Computed values

Task: estimate the DFT-r2SCAN result for orthorhombic lanthanum germanide (LaGe5) in Immm (remark: without LO-TO splitting).
Answer: highest zone-center phonon frequency 221 cm⁻¹

Q: What does r2SCAN + SOC give for electrons in the conduction band of hexagonal ordered BaGe2.5Si1.5O9 in P-6?
A: The Seebeck coefficient at 600 K (doping 1e+18 per cm³) is -493 μV/K, the Seebeck coefficient at 600 K (doping 1e+19 per cm³) is -297 μV/K and the Seebeck coefficient at 600 K (doping 1e+20 per cm³) is -124 μV/K.

Task: estimate the DFT-r2SCAN result for orthorhombic B12MgSi2 in Pnma (absolute temperature 300 K).
Answer: lattice thermal conductivity 22 W/(m K), isotopically pure lattice thermal conductivity 23 W/(m K), lattice thermal conductivity in 100 nm grains 9.4 W/(m K), lattice thermal diffusivity 9.7 mm²/s, isochoric heat capacity 2.27 MJ/(m³ K) and heat capacity weighted anharmonic linewidth percent of frequency 0.70

Q: What does DFT-r2SCAN give for CuZnF6 in R-3?
A: The vibrational free energy (50 K) is 51 meV/atom, the vibrational free energy (100 K) is 49 meV/atom, the vibrational free energy (200 K) is 38 meV/atom, the vibrational free energy (298 K) is 18 meV/atom, the vibrational free energy (600 K) is -83 meV/atom and the vibrational free energy (1000 K) is -274 meV/atom.

Q: What does r2SCAN + SOC give for electrons in the conduction band of rhombohedral barium tin fluoride (BaSnF6) in R-3?
A: The Seebeck coefficient at 600 K (doping 1e+18 per cm³) is -528 μV/K, the Seebeck coefficient at 600 K (doping 1e+19 per cm³) is -331 μV/K, the Seebeck coefficient at 600 K (doping 1e+20 per cm³) is -150 μV/K and the Seebeck coefficient at 600 K (doping 1e+21 per cm³) is -41 μV/K.

Task: estimate the DFT-r2SCAN result for MoSi2-type Ti2Zn in I4/mmm.
Answer: resistivity rise at 300 K 0.37 % per K, resistivity at 77 K 6.5 μΩ cm, resistivity of 8nm wire along best of three axes at 300 K 53 μΩ cm, current weighted mean free path at 300 K 2.7 nm, Drude lifetime at 300 K 7.1 fs and electronic thermal conductivity by Wiedemann Franz at 300 K 16 W/(m K)

Q: What does r2SCAN+rVV10 give for monoclinic lanthanum arsenide (LaAs2) in P2_1/c (absolute temperature 300 K)?
A: The lattice thermal conductivity (a) is 5.0 W/(m K), the lattice thermal conductivity (b) is 3.9 W/(m K) and the lattice thermal conductivity (c) is 4.7 W/(m K).

Q: What does r2SCAN+U give for tetragonal chromium rhenium oxide (Cr2ReO6) in P4_2/mnm?
A: The formation energy is -2.1 eV per atom.

Task: estimate the r2SCAN+rVV10 result for tetragonal SiTe4Zn2 in I-42m.
Answer: mean phonon frequency (Zn) 138 cm-1, mean phonon frequency (Si) 321 cm-1 and mean phonon frequency (Te) 108 cm-1

Task: estimate the DFT-r2SCAN result for monoclinic AgF5Se in Cc (remark: has imaginary modes; without LO-TO splitting).
Answer: highest zone-center phonon frequency 685 cm⁻¹

Task: estimate the DFT-r2SCAN result for Sc5Pd4Si6 in Immm.
Answer: rms displacement at 298 K (Si, a) 0.070 Å, rms displacement at 298 K (Si, b) 0.068 Å and rms displacement at 298 K (Si, c) 0.077 Å

Task: estimate the r2SCAN+rVV10 result for tetragonal barium manganese bismuth fluoride (BaMnBiF) in P4/nmm.
Answer: mean phonon frequency (Ba) 94 cm-1, mean phonon frequency (Mn) 149 cm-1, mean phonon frequency (Bi) 80 cm-1 and mean phonon frequency (F) 215 cm-1